Compound & Theory & Remark & Refractive index at 633 nm \\
\hline
glassy Zn$_{22.1}$In$_{15.6}$Sn$_{5.6}$O$_{56.7}$ & r2SCAN with HSE06's shift & a learned potential made the glass & 2.143 \\
glassy Zn$_{26.6}$Ge$_{8.4}$Sn$_{7.2}$O$_{57.8}$ & r2SCAN with HSE06's shift & a learned potential made the glass & 1.979 \\
glassy In$_{18.2}$Hf$_{9.8}$Si$_{6.2}$Ge$_{2.2}$O$_{63.6}$ & r2SCAN with HSE06's shift & a learned potential made the glass & 1.962 \\
amorphous In41Zn40Hf19 oxide & r2SCAN with HSE06's shift & a learned potential made the glass & 2.082 \\
amorphous In94Ga6 oxide & r2SCAN with HSE06's shift & a learned potential made the glass & 2.149 \\
glassy Si$_{19.2}$Y$_{10.8}$La$_{6.1}$O$_{63.8}$ & r2SCAN with HSE06's shift & a learned potential made the glass & 1.753 \\
amorphous Al82La10Y8 oxide & r2SCAN with HSE06's shift & a learned potential made the glass & 1.755 \\
glassy SiN:H (55 at.% Si, 8 at.% N and 37 at.% H, density 1.890 g/cm³) & r2SCAN with HSE06's shift & a learned potential made the glass; this method failed a lab check: refractive index & 3.008 \\
amorphous In64Sn36 oxide & r2SCAN with HSE06's shift & a learned potential made the glass & 2.121 \\
glassy Zn$_{29.4}$Al$_{14.2}$In$_{2.3}$O$_{54.1}$ & r2SCAN with HSE06's shift & a learned potential made the glass & 1.881 \\
glassy Zn$_{13.2}$Al$_{10.3}$In$_{10.3}$Zr$_{7.4}$O$_{58.8}$ & r2SCAN with HSE06's shift & a learned potential made the glass & 1.968 \\
glassy Si:H (51 at.% Si and 49 at.% H, density 1.720 g/cm³) & r2SCAN with HSE06's shift & a learned potential made the glass; this method failed a lab check: refractive index & 2.821 \\
glassy Sn$_{20.8}$Ge$_{8.5}$In$_{4.8}$O$_{65.9}$ & r2SCAN with HSE06's shift & a learned potential made the glass & 2.042 \\
glassy In$_{20.8}$Zn$_{14.6}$Sn$_{4.2}$Zr$_{2.1}$O$_{58.3}$ & r2SCAN with HSE06's shift & a learned potential made the glass & 2.122 \\
glassy Si$_{23.9}$La$_{9.6}$Zn$_{2.1}$O$_{64.3}$ & r2SCAN with HSE06's shift & a learned potential made the glass & 1.663 \\
glassy In$_{26.4}$Ge$_{11.3}$O$_{62.3}$ & r2SCAN with HSE06's shift & a learned potential made the glass & 2.024 \\